{"formula": "low-density amorphous InGaZnO₄ (5.53 g/cm³)", "case": "O atom (neighbours Ga at 1.84 Å (which has 4 O), Ga at 1.85 Å (4 O), Zn at 2.05 Å (5 O); 3.44 Å from the defect) at an O vacancy (charge 0; the missing O was bonded to 2 In and 1 Ga; nearest metals In at 1.5 Å, In at 2.0 Å, Ga at 2.9 Å, Ga at 3.2 Å and In at 3.2 Å)", "xc": "HSE06 on r2SCAN geometries", "remark": "such values missed their lab check; a learned potential made the glass", "¹⁷O NMR quadrupolar coupling parameter C_Q [MHz]": -5.16, "quadrupolar asymmetry": 0.83}